Calculated properties

Task: estimate the r²SCAN result for a single oxygen impurity atom in Al₅Mo₇N₁₄ (aluminum molybdenum nitride) (space group Cmcm).
Answer: misfit volume of substitutional oxygen on the nitrogen sublattice 1.3 Å3